DFT results

- tetragonal AlRhRu (space group I4mm), Va_Rh^{0}, 27-atom cell: DFT-PBE density of states within about 0.4 eV of the Fermi level 1.183 states/eV per atom
- InSb, slab model of the (110) surface, about 9 Å thick: PBEsol+D3(BJ) calculated band gap 0.79 eV
- CSi4 (space group C2/m): DFT-PBEsol lattice constant a 11.56 Å, lattice constant b 3.496 Å, lattice constant c 8.803 Å, density 2.640 g/cm³, mean distance to the nearest neighbour 2.025 Å, β of the conventional cell 118.5 °
- tetragonal ZrBaO3 (space group I4/mcm), (100)-oriented surface, 11.9 Å film: DFT-PBEsol ionization potential 5.98 eV
- monoclinic SiP (space group C2/m): rVV10 mean spacing of the layers 6.773 Å
- alpha-Ga2O3 (space group R-3c), (0001) surface, 9.0 Å film: DFT (LDA) (remark: doubtful: it includes the strain energy of another functional's geometry) surface energy 1.87 J/m²
- Mg2ScGa3O8 (space group Cm), Ge substituting for Ga (site 3 of 3), 1 in 6: DFT-PBE substitution energy 2.02 eV
- rhombohedral PbTl (space group R-3m), Ga_Tl, 25% Ga: DFT-PBE density of states within about 0.4 eV of the Fermi level 0.442 states/eV per atom
- purple plague (Al2Au) (space group Fm-3m), (111)-oriented surface, 10.4 Å film: WC density of states within about 0.2 eV of the Fermi level 0.502 states/eV per atom
- ZrTe (space group P-6m2), Ti substituting for Zr, 5.56% Ti: DFT-PBE density of states within about 0.4 eV of the Fermi level 0.306 states/eV per atom
- orthorhombic TaSi4C5 (space group Imm2): DFT-PBEsol density of states within about 0.4 eV of the Fermi level 0.208 states/eV per atom
- rhombohedral In2Zn2CdO6 (space group R3m), Ga_Zn (site 1 of 2), 16.7% Ga: DFT-PBEsol lattice constant a 3.456 Å, lattice constant c 43.07 Å, mean distance from the doped site to its 4 nearest neighbours 1.876 Å, change in volume per atom -0.002 %